DFT results

(101)-oriented alpha-cristobalite SiO2 with a silanol number of 4.9 OH/nm2 (all single silanols), reaction O-Sn(tBu)(NMe2)2* + NH3 → O-Sn(tBu)(NH2)(NMe2)* + HNMe2 (co-reactant's ligand exchange; following O-H* + Sn(tBu)(NMe2)3 → O-Sn(tBu)(NMe2)2* + HNMe2; the grafted Sn is bonded to one O of the surface), computational cell spanning 1.63 nm^2 by r²SCAN+rVV10 => Sn-N distance at the transition state (a bond that the reaction forms) 2.53 Å, H-O distance at the transition state (a bond that the reaction forms) 2.47 Å, H-N distance at the transition state (a bond that the reaction forms) 1.27 Å, N-H distance at the transition state (a bond that the reaction breaks) 1.02 Å, O-H distance at the transition state (a bond that the reaction breaks) 1.21 Å, Sn-N distance at the transition state (a bond that the reaction breaks) 2.19 Å